## La3Ga5O12 [Ia-3d]
DFT (r2SCAN) results
wavenumber ν̃ of the most intense IR line: 307 cm-1
integrated IR intensity (strongest peak): 5194 km/mol
total infrared absorption intensity: 14610 km/mol
ω<sub>LO</sub>,max: 667 cm-1